First-principles data

Ga2CaSr2Ge2 (space group Immm), (010) face, 9.2 Å thick film by DFT-r2SCAN → DOS near EF (about ±0.2 eV) 0.499 states/eV per atom
In3Ti4Hf2 (space group C2/m) by vdW-DF-cx → DOS near EF (about ±0.2 eV) 0.923 states/eV per atom